DFT results

r2SCAN+rVV10 gives Sr3Hf4Zn10 (No. 187) (remark: the magnetic order is undecided) a net magnetic moment of 0.04 μB per atom. HSE06 gives NaLa5Si12O2N20 (No. 75) a net magnetic moment of 0.00 μB per atom. r²SCAN predicts that InVO4 (No. 141) has a net magnetic moment of 0.00 μB per atom. r²SCAN predicts that CuTcO4 (No. 152) has a net magnetic moment of 0.00 μB per atom. r²SCAN gives Rb3Ac2AuS4 (No. 10) a net magnetic moment of 0.00 μB per atom. r²SCAN predicts that Zr4Co7Sn4 (No. 215) has a net magnetic moment of 0.45 μB per atom. r²SCAN gives SbB3O6 (No. 36) a net magnetic moment of 0.00 μB per atom. r²SCAN predicts that Sm5ZrN6 (No. 194) (remark: 4f moments left out; the magnetic order is undecided) has a net magnetic moment of 0.04 μB per atom.